Comparing methods with experiment: LO phonon

rock-salt EuSe (Fm-3m). Calculations give 178 cm⁻¹ with HSEsol, 185 cm⁻¹ with HSE06+D3, 176 cm⁻¹ with PBE0 and 175 cm⁻¹ with HSE. In the lab it is 182 cm⁻¹ (face centered cubic) and 176 cm⁻¹ (cubic, 4.2 K, Raman scattering).

zinc-blende InAs (F-43m). Calculations give 242 cm⁻¹ with HSEsol, 248 cm⁻¹ with HSE06+D3 and 236 cm⁻¹ with HSE. Measurements give 30.2 meV, or 244 cm⁻¹ (300 K), 238.6 cm⁻¹ (zinc blende, 300 K, Raman scattering) and 242 cm⁻¹ (zincblende).

cubic EuF2. Calculations give 337 cm⁻¹ with B3LYP, 348 cm⁻¹ with PBEsol+U, on the crystal relaxed again in that, with a U of 8.8 eV on Eu, 349 cm⁻¹ with PBEsol+U, on the crystal relaxed again in that and 354 cm⁻¹ with HSEsol. In the lab it is 347 cm⁻¹ (fluorite, 298 K).

clausthalite (PbSe). Calculations give 147 cm⁻¹ with HSE, 132 cm⁻¹ with GGA-PBE, 148 cm⁻¹ with HSEsol, 156 cm⁻¹ with r2SCAN0 and 145 cm⁻¹ with r²SCAN. Experiment gives 133 cm⁻¹ (NaCl type, 300 K) and 135 cm⁻¹ (Raman scattering).

manganosite (MnO). Calculations give 545 cm⁻¹ with PBE0, 427 cm⁻¹ with revPBE, 542 cm⁻¹ with HSE, 428 cm⁻¹ with GGA-PBEsol and 412 cm⁻¹ with LDA. Experiment gives 552 cm⁻¹ (rocksalt, 298 K, IR reflectance), 550 cm⁻¹ (rocksalt, 298 K, IR reflectance) and 570 cm⁻¹ (reflectance).

NaCl-type YbTe. Calculations give 140 cm⁻¹ with PBE0, 139 cm⁻¹ with HSE and 144 cm⁻¹ with r2SCAN0. Experiment gives 145 cm⁻¹ (IR).

rock-salt BaSe (Fm-3m). Calculations give 172 cm⁻¹ with PBE0, 172 cm⁻¹ with LDA, 169 cm⁻¹ with GGA-PBEsol, 171 cm⁻¹ with HSE and 164 cm⁻¹ with GGA-PBE. In the lab it is 156 cm⁻¹.

B1 CaSe. Calculations give 268 cm⁻¹ with r2SCAN+rVV10, 263 cm⁻¹ with HSE, 264 cm⁻¹ with PBE0, 253 cm⁻¹ with GGA-PBE and 265 cm⁻¹ with r²SCAN. Measurements give 220 cm⁻¹.

rock-salt SrS. Calculations give 284 cm⁻¹ with GGA-PBEsol, 302 cm⁻¹ with HSE06+D3, 288 cm⁻¹ with HSE, 289 cm⁻¹ with r²SCAN and 291 cm⁻¹ with LDA. Experiment gives 282 cm⁻¹ and 284 cm⁻¹ (NaCl type).

diamond-cubic Ge. Calculations give 303 cm⁻¹ with HSE, 267 cm⁻¹ with RPBE, 305 cm⁻¹ with PBE0, 285 cm⁻¹ with GGA-PBEsol and 262 cm⁻¹ with rVV10. In the lab it is 9.12 THz, or 304 cm⁻¹ (diamond).

diamond cubic Si (Fd-3m). Calculations give 531 cm⁻¹ with PBE0, 509 cm⁻¹ with GGA-PBEsol, 526 cm⁻¹ with r2SCANh, 519 cm⁻¹ with r²SCAN and 528 cm⁻¹ with HSE. Measurements give 519.2 cm⁻¹ (diamond) and 15.53 THz, or 518 cm⁻¹ (degenerate LO and TO at zone centre).

cubic CdF2. Calculations give 358 cm⁻¹ with GGA-PBE, 390 cm⁻¹ with LDA, 385 cm⁻¹ with PBE0, 373 cm⁻¹ with GGA-PBEsol and 387 cm⁻¹ with r²SCAN. Measurements give 403 cm⁻¹ (fluorite, 80 K).

cubic diamond (C). Calculations give 1372 cm⁻¹ with HSE, 1323 cm⁻¹ with LDA, 1278 cm⁻¹ with RPBE, 1366 cm⁻¹ with MS2 and 1324 cm⁻¹ with r²SCAN. Measurements give 1330 cm⁻¹ (diamond), 1332 cm⁻¹ (diamond) and 39.96 THz, or 1333 cm⁻¹ (diamond).

rock-salt SrSe (Fm-3m). Calculations give 202 cm⁻¹ with PBE0, 199 cm⁻¹ with GGA-PBEsol, 202 cm⁻¹ with r²SCAN, 204 cm⁻¹ with LDA and 193 cm⁻¹ with GGA-PBE. Measurements give 201 cm⁻¹.

B1 NaCl. Calculations give 260 cm⁻¹ with r²SCAN, 246 cm⁻¹ with GGA-PBE, 255 cm⁻¹ with PBE0, 270 cm⁻¹ with LDA and 254 cm⁻¹ with HSE. Experiment gives 264 cm⁻¹ (rock-salt, single crystal, from assignment of second-order Raman spectra).

rock-salt RbI (Fm-3m). Calculations give 97 cm⁻¹ with HSE, 97.1 cm⁻¹ with PBE0, 109 cm⁻¹ with LDA, 100 cm⁻¹ with GGA-PBEsol and 101 cm⁻¹ with r²SCAN. Measurements give 103 cm⁻¹ (infrared reflectivity oscillator fit).